Calculated properties

Q: What does r2SCAN on HSE06 geometries give for the Irᵢ defect in m-HfO₂ (charge +2, spin 1/2, about Ci symmetry, nucleus: Hf with 7 O at 2.04 to 2.26 Å, 3.78 Å from the atom with the most spin, mean of 2 alike) (remark: hardly checked against measurements for such a metal; the isotropic part lacks core polarization)?
A: The A_iso(¹⁷⁷Hf) is -1.96 MHz and the dipolar ¹⁷⁷Hf hyperfine coupling constant T (A∥ = a_iso + 2T) is -0.09 MHz.

Task: estimate the hybrid DFT (HSE06) result for Ta on Hf's site in HfZrO4 [Pc] (polar orthorhombic phase, Hf and Zr in alternate (001) planes, charge 0, spin 1/2, about C1 symmetry, nucleus: Hf with 7 O at 2.03 to 2.27 Å, 3.77 Å from the atom with the most spin) (remark: hardly checked against measurements for such a metal; the isotropic part lacks core polarization).
Answer: A_iso(¹⁷⁷Hf) 2.13 MHz and dipolar ¹⁷⁷Hf hyperfine coupling constant T (A∥ = a_iso + 2T) 0.34 MHz